Computed values

InAl₃N₄ in No. 156 by PBE -> mean electronic relative permittivity 5.305
VWSe₄, two-dimensional crystal, in-plane strain: +4%, biaxial by LDA -> magnetic moment 0.0 μB/atom
Pb₃ZrTi₂O₉ in No. 65 by PBEsol (remark: doubtful) -> electron effective mass 0.69 m_e
TiSi3O8 in Cmmm, on the lattice of SnSi3O8 by PBEsol -> mean distance to the nearest neighbour 1.820 Å, mean distance from the Ti site to its 6 nearest neighbours 1.952 Å
TiNb₂TaC₄ in No. 10, (010) in-plane biaxial strain of +0.8% by r2SCAN -> longest distance from Ta to its first shell of neighbours 2.227 Å, strain normal to the (010) plane -0.450 %
cubic hafnium dioxide in No. 225 by HSE06@PBE -> calculated smallest direct gap 5.600 eV [lab value: HfO2 (phase not stated): smallest direct gap = 5.9 eV]
titanium monoaluminide (TiAl) in No. 187, (0001) in-plane biaxial strain of +2% by PBE -> lowest optical phonon at the zone centre (negative if imaginary) 182.2 cm⁻¹
InAl₇N₈ in No. 123 by PBEsol -> electron effective mass 0.47 m_e
CuTaRuCo₅ in No. 25 by PBEsol -> magnetic moment 0.8 μB/atom
NaMnP in No. 129 by MACE-MPA-0 (machine-learned potential) -> volume 17 Å³/atom
TaVN₂ in No. 187, (0001) in-plane biaxial strain of -2% by r2SCAN -> lattice constant a 2.801 Å, lattice constant c 5.561 Å, density 11.42 g/cm³, mean distance to the nearest neighbour 2.105 Å, shortest distance from V to its first shell of neighbours 2.077 Å, longest distance from V to its first shell of neighbours 2.077 Å
CdPb₃O₄ in No. 99 by MACE-MPA-0+D3(BJ) (machine-learned potential) -> lowest optical phonon at the zone centre (negative if imaginary) 24.68 cm⁻¹